Crystal, Symmetry, System, Theory, Remark, Result
"attack by H2O2, with retention of its O–O bond, that ruptures the Hf–O bond of a Hf(OH)2F-OHf(OH)3 cluster representing HfO2 in aqueous medium", -, "3 further explicit waters, etchant at 1 mol/L, an alternative to the lowest path found, a path on which the metal first binds the new group", LC-ωPBE-D3(BJ)/SMD//B3LYP-D4, "this method missed its lab check; rough, as a constrained structure stands in for a saddle; the metal has fewer neighbors than in many solids, so may react far more easily than its film; the metal may hold too few waters; ωB97M-V's barriers on metals are below measured ones; forms with a further bridge, which can be much lower, were left out", "effective activation Gibbs energy at 25 °C (maximum rise above the lowest preceding minimum, reactants included) 56.8 kJ mol⁻¹"
oxidation of the Si-Ge bond in the SiGe cluster model SiH2(GeH3)-GeH3 by aqueous peracetic acid, -, "3 further explicit waters, etchant at 1 mol/L, one-step oxidation", ωB97M-V/SMD//B3LYP-D4, this method missed its lab check, "complexation free energy at 25 °C (reactant complex minus separated reactants) 21.6 kJ mol⁻¹; Gibbs energy of the transition state relative to the separated reactants (Si-O forms, Ge-O forms, Si-Ge breaks, O-O breaks and H transfer, 25 °C) 118.4 kJ/mol; ΔG of the product complex vs. separated reactants (25 °C) -404.8 kJ mol⁻¹"
"P-doped silica glass (PSG, atomic P/Si = 1/8, Si32P4O74 supercell)", -, one triplet O2 molecule, transition-state theory on PBE0-D3(BJ) on r2SCAN+rVV10 geometries, not checked against measurements; the glass is a bond-switching model; the search can miss sites where the gas takes an electron or reacts; uncertain by an order of magnitude or more; a real film may be far more permeable, common logarithm of the infinite-dilution permeability in mol m⁻¹ s⁻¹ Pa⁻¹ at T = 25 °C (median of 5 supercells) -29.4; common logarithm of the infinite-dilution permeability in mol m⁻¹ s⁻¹ Pa⁻¹ at T = 200 °C (median of 5 supercells) -24.2; common logarithm of the infinite-dilution permeability in mol m⁻¹ s⁻¹ Pa⁻¹ at T = 400 °C (median of 5 supercells) -21.6; common logarithm of the infinite-dilution permeability in mol m⁻¹ s⁻¹ Pa⁻¹ at T = 900 °C (median of 5 supercells) -18.7
gaseous InMe(iBu)⁺, -, "singlet, cation of: isobutyl(methyl)indium", ωB97X-D3(BJ), -, In Hirshfeld charge 0.85 e; methyl ligand Hirshfeld charge q(Me) 0.00 e; Hirshfeld charge on the isobutyl ligand 0.15 e
"Al- and V-codoped o-HfO2 (Pca2₁), Al at 3.12% and V at 3.12% of the cation sublattice", -, "stress-free, one quasi-random Hf30AlVO64 cell", r2SCAN+rVV10, -, "ECN of Al 5.2; d_mean(Al), bond length 1.949 Å; ECN of Hf 6.6; d_mean(Hf), bond length 2.123 Å; ECN of V 4.9; d_mean(V), bond length 1.851 Å"
"SiI3OC(CH3)(CHC(CH3)(O))_ad → SiI2OC(CH3)(CHC(CH3)(O))_ad + I_ad on RuSi(110) (CsCl prototype, Ru/Si termination)", -, -, rev-vdW-DF2, it probably has a faster way to split, "stretched Si-I bond length in the TS geometry (bond breaking) 2.76 Å; abs(ν_imag) at the TS, rigid slab 32 cm⁻¹; net charge on the adsorbate at the saddle point (Bader partitioning) -0.94 e; ZPE(TS) − ZPE(reactant state) -0.02 eV"
gas-phase reaction Si(NMe2)3(OMe) → Si(NMe2)3 + OMe, -, -, a collision-limit estimate on ωB97M-V//PBE0-D3(BJ), not checked against measurements, log10 of the upper limit to the high-pressure-limit rate constant (s⁻¹) at 200 °C -36.4; log10 of the upper limit to the high-pressure-limit rate constant (s⁻¹) at 300 °C -26.6; log10 of the upper limit to the high-pressure-limit rate constant (s⁻¹) at 400 °C -19.7
initially uncovered monoclinic-phase ZrO2 (-111) facet following adsorption of 5.3 HF per square nanometre, -, "reaction HF(g) → HF(surface, split or whole), 1.33 nm² cell", HSE06//r2SCAN+rVV10, "not checked against measurements; a rebuilt layer, which a real surface needn't reach", "mean energy change of the reaction on going from zero to this coverage -1.61 eV; coverage-averaged reaction energy, 3.0 nm⁻² → this coverage -1.50 eV"
reaction CuO(cod)* → Cu(cod)* + O* on Cu(111), -, "cod: 1,5-cyclooctadiene", harmonic transition-state theory on r2SCAN+rVV10//rev-vdW-DF2, the same calculation in rev-vdW-DF2 missed its lab check on barriers; the saddle has no imaginary mode on a rigid slab, "base-10 logarithm of the forward reaction rate constant in s⁻¹ at 200 °C 11.3; base-10 logarithm of the forward reaction rate constant in s⁻¹ at 300 °C 11.4; base-10 logarithm of the forward reaction rate constant in s⁻¹ at 400 °C 11.5; lg(k_rev/s⁻¹) at 300 °C, site-normalised, unit coverages 12.9"
YAl3N4, Cm, "Ru on Al's site, an ordered alloy, on the 2a site with 4 N neighbours at a mean 1.95 Å", HSE06, -, most positive stable charge state 3 e; lowest stable defect charge state -2 e
reaction (Cp)* → cyclo[CCHCHCHCH]* + H* on Si-terminated C54-TiSi2(111), -, -, optB88-vdW//rev-vdW-DF2, the same calculation in rev-vdW-DF2 missed its lab check; the surface itself rearranges, activation energy from the adsorbed reactant 1.21 eV
gas-phase reaction GeMe → Ge + Me, -, -, CCSD(T)//PBE0-D3(BJ), -, BDE_298 245.6 kJ mol⁻¹
polar orthorhombic (Pca21) HfO2, -, "(111) film at -2% biaxial strain, single domain, axis 1 the long one and 3 along the polarization as counted from fluorite", r2SCAN, not checked against measurements, elastic stiffness coefficient c11 (Voigt notation) 448 GPa; elastic stiffness coefficient c22 (Voigt notation) 436 GPa; elastic stiffness coefficient c33 (Voigt notation) 419 GPa; elastic stiffness coefficient c23 (Voigt notation) 146 GPa; elastic stiffness coefficient c13 (Voigt notation) 139 GPa; elastic stiffness coefficient c12 (Voigt notation) 182 GPa
Fe on Mo's site in free-standing monolayer 2H-MoSe2, -, -, r2SCAN+rVV10, -, stable charge state at midgap Fermi level 0.00 e
reaction Ni(tmeda)Cl2* → Ni(CH3N(CH2)CH2CH2N(CH3)CH3)Cl2* + H* on Ni/Si-terminated NiSi(111), -, tmeda: tetramethylethylenediamine, harmonic transition-state theory on r2SCAN+rVV10//rev-vdW-DF2, "the same calculation in rev-vdW-DF2 missed its lab check on barriers; may be bound too weakly, as this method favours another spin; it probably has a faster way to split", "base-10 logarithm of the forward reaction rate constant in s⁻¹ at 200 °C -4.8; base-10 logarithm of the forward reaction rate constant in s⁻¹ at 300 °C -1.8; base-10 logarithm of the forward reaction rate constant in s⁻¹ at 400 °C 0.2; lg(k_rev/s⁻¹) at 300 °C, site-normalised, unit coverages -15.5; log10 of the probability of reaction per surface impingement from the gas at 300 °C -0.4"
layer of F adatoms on the (111) surface of Ir, -, 1.03 nm² cell, r2SCAN+rVV10//rev-vdW-DF2, "at best metastable in rev-vdW-DF2; a forced packing, past saturation", "average formation energy per adsorbate at a coverage of 21.3 nm⁻², relative to gas-phase F2 -1.64 eV"
free-standing (100)-cut membrane of rutile-structured TiO2 (P42/mnm) comprising 6 cationic layers, -, "2×2 cell, with 8 H2O taken up on each face per 54 Å² cell", LDA on r2SCAN+rVV10 geometries, not checked against measurements; some molecules are loosely bound and turn easily; sensitive to the arrangement of H, absolute vacuum-level difference between the two surfaces 0.02 eV
InSb, F-43m, slip by 1/2[1-10] on (110), PBEsol on r2SCAN geometries, not checked against measurements, unstable stacking fault energy γ_usf with in-plane relaxation also allowed 718 mJ/m²
gas-phase reaction Mo(NH2)6 → Mo(NH2)5 + NH2, -, -, a collision-limit estimate on ωB97M(2)//PBE0-D3(BJ), not checked against measurements, log10 of the upper limit to the high-pressure-limit rate constant (s⁻¹) at 200 °C 2.1; log10 of the upper limit to the high-pressure-limit rate constant (s⁻¹) at 300 °C 5.3; log10 of the upper limit to the high-pressure-limit rate constant (s⁻¹) at 400 °C 7.5
gas-phase reaction TaCl3(NH2)2 → TaCl3(NH2) + NH2, -, -, ωB97M(2)//PBE0-D3(BJ), not checked against measurements, BDE_298 364.9 kJ mol⁻¹
clean tungsten (110) surface, -, "reaction HfCl4 → HfCl3* + Cl* at a full inhibitor layer of N,N-dimethylaniline (bound by PhNMe2 → C8H10N* + ½ H2; 2.0 per nm²), less one molecule per cell,, 1.48 nm² cell", r2SCAN+rVV10, not checked against measurements, "final-state energy with products adsorbed, relative to reactants at infinite separation -3.27 eV"
amorphous InGaZnO_x (In/Ga/Zn molar ratio 4/1/1), -, "O atom (bonded to 2 In and 1 Ga; to 2 In, 1 Ga and 1 Zn without the defect; 2.47 Å from the defect) at an O vacancy holding two H (charge +2; as one H on metal and a hydroxyl; the missing O was bonded to 3 In and 1 Ga; nearest metals In at 2.2 Å, In at 2.2 Å, In at 2.3 Å, Ga at 2.4 Å and In at 3.1 Å)", r2SCAN, "not checked against measurements; a learned potential made the glass; without the cell's charged background, about 0.2 eV higher per unit of positive charge; with the core hole its sign may differ", initial-state oxygen 1s core-electron binding energy minus its mean value in the film without defects 0.05 eV; initial-state O 1s core-level binding energy shift relative to the same atom in the defect-free structure 0.23 eV
Ru(cyclo-CH2CHCHCHCHCH)(CO)3(ads) on Ru(0001), -, -, rev-vdW-DF2, "some starts fell apart, so it may be short-lived", intramolecular C–H bond length of the adsorbed species 1.15 Å; largest C-O bond length inside the adsorbate 1.26 Å
"dried non-crystalline SiO2 with strained, surface-exposed Si and free OH at an areal density of 1.4 nm⁻²", -, "C atom (in C3H9Si; bonded to 3 H and Si; one of 3 alike) of the adsorbed product of the step O-H* + SiMe3(NMe2) → O-SiMe3* + HNMe2, coverage 0.69 per nm²", r2SCAN ΔSCF on r2SCAN+rVV10 geometries, "not checked against measurements; one small patch, and a learned potential made the glass; the surface is metastable, as it has a lower form; the product may have lower forms", "C 1s binding energy shift vs. C bound to 3 H and Si in gas-phase DMATMS -0.09 eV; C 1s core-electron binding-energy shift excluding final-state relaxation, relative to C coordinated by 3 H and Si in gas-phase SiMe₃(NMe₂) 0.32 eV; final-state component of the C 1s CLS vs C bonded to 3 H and Si in Me3SiNMe2(g) -0.41 eV"
AlN(0001) with 0.75 ML NH2 + 0.25 ML NH3 on the surface Al atoms, -, "reaction N-H* + HfCp(OMe)3 → N-Hf(C5H5)(OMe)2* + MeOH (HfCp(OMe)3 = (cyclopentadienyl)trimethoxohafnium), 1.00 nm² cell, gas at 10 Pa", transition-state theory on HSE06-D3(BJ)//r2SCAN+rVV10, r2SCAN+rVV10 missed its lab check on sticking probabilities; a lower path may exist; the polar slab has an unscreened field, "Arrhenius activation energy for reaction from the adsorbed state (250 °C) 1.19 eV; base-10 logarithm of the unimolecular rate constant from the adsorbed state in s⁻¹ at 250 °C -0.3; lg(k_rev/s⁻¹), T = 250 °C 6.2; lg of the reactive collision probability at the surface at 250 °C -14.1"
amorphous InGaZnO_x (In/Ga/Zn molar ratio 4/2/3), -, "O atom (neighbours Ga at 1.90 Å (which has 4 O), Ga at 1.99 Å (4 O), In at 2.19 Å (5 O), In at 2.54 Å (5 O); 2.11 Å from the defect) at an O vacancy (charge +2; the missing O was bonded to 3 In; nearest metals In at 2.3 Å, In at 2.4 Å, In at 2.7 Å, Ga at 3.0 Å and Zn at 3.1 Å)", HSE06 on r2SCAN geometries, "such values missed their lab check; a learned potential made the glass; includes a lasting rearrangement of the glass; the sign means little, as η is near 1", nuclear quadrupole coupling constant C_Q of ¹⁷O -3.01 MHz; asymmetry η_Q of the quadrupole coupling tensor 0.90
gas-phase dissociative ionization e⁻ + HNsBu2 → NsBu2 + H⁺ + 2 e⁻, -, parent molecule: di-sec-butylamine, r2SCAN-D4//ωB97X-D3(BJ), -, thermochemical threshold at 0 K 17.26 eV
gas-phase dissociation AsMe⁺ → As + CH3⁺, -, -, ωB97M-V//ωB97X-D3(BJ), not checked against measurements, E_diss at 0 K 3.68 eV
cobalt disilicide (CoSi2), -, "(553) facet, fluorite structure, unreconstructed, terrace ending in a whole Si-Co-Si layer, vicinal to (111), lowest-energy edge termination in PBEsol at midway chemical potentials, whose least coordinated atom is Co with 6 neighbours, stoichiometric", r2SCAN+rVV10 on rescaled PBEsol geometries, not checked against measurements, E_vac − E_F 5.16 eV
the gas-phase reaction Nb(OiPr)5 → NbH(OiPr)4 + Me2CO, -, -, transition-state theory on ωB97M(2)//PBE0-D3(BJ), not checked against measurements; the saddle lies below the separated products, log10 of the high-pressure-limit unimolecular rate constant k∞ in s⁻¹ at 200 °C -4.7; log10 of the high-pressure-limit unimolecular rate constant k∞ in s⁻¹ at 300 °C -1.6; log10 of the high-pressure-limit unimolecular rate constant k∞ in s⁻¹ at 400 °C 0.6
Si(100)-(2×1) passivated with one Cl per dimer atom (two per dimer), -, "etch step (*Ge)SiCl3 + Cl(g) → *Ge• + SiCl4(g) (Cl• breaking the last Si-Ge back bond, from the Si side; once the site has reacted with 2 Cl2; Ge in place of three of the site's Si neighbours), 1.18 nm² cell", r2SCAN+rVV10, this method missed its lab check on barriers; a lower path may exist; includes the strain of a crowded layer; other bonds change too; semilocal DFT tends to lower or remove radicals' barriers, reverse barrier from the adsorbed products 4.79 eV
wurtzite-type Al0.75Sc0.25N with charge-balanced vacancy concentrations of 2.08% on the cation sublattice and 2.08% on the N sublattice, -, "stress-free, one quasi-random Al35Sc12N47 cell", LDA, the same calculation in r2SCAN+rVV10 missed its lab check, kt2 (electromechanical coupling) 24.7 %